At the PBE level, CdRaSbP in P4/nmm shows a magnetic moment per atom of 0.0 μB/atom.

According to DD-r2SCANH with spin-orbit coupling, ZnK3PH2 in R3m has an excess of the smallest direct bandgap over the fundamental bandgap at the DD-r2SCANH level of 0.07 eV.

At the r2SCAN level, Ga2Co6Mn3Ge6 in R-3m shows a volume per atom of 14 Å³/atom.

At the HSE06 level, PaRbCsF7 in Cmme shows a calculated direct band gap of 6.57 eV.

According to r2SCAN, Co6Ga2Se7S2 in F222 has a maximum local magnetic moment of 2.22 Bohr magnetons.

At the r2SCAN level, Ir2RhTh3P3 in P-3m1 shows a magnetic moment per atom of 0.0 μB/atom.

According to r2SCAN, EuLa2O3I3 in Pmmn has a volume per atom of 27 Å³/atom.

According to PBE, K6PdPt2 in Immm (no spin) has a volumetric mass density of 3.51 g/cm3 and a cohesive energy of 2.19 eV per atom.

At the DD-RSH-CAM with spin-orbit coupling level, Pb2P2Se6 in P21/c shows a calculated difference between the lowest direct and fundamental band gaps (E_dir − E_g) in DD-RSH-CAM of 0.12 eV.

According to HSE06+D3, NaCuSe in P63/mmc has a magnetic moment per atom of 0.0 μB/atom.

At the r2SCAN+U+rVV10 level, inverse spinel TiCo2O4 in P4122 shows a calculated direct band gap of 2.38 eV.

According to r2SCAN+U, CaMn2O4 in Fddd has a volumetric mass density of 4.30 g/cm3. In experiments on CaMn2O4 (marokite, Pbcm), the density is 4.64 g/cm³ (single crystal).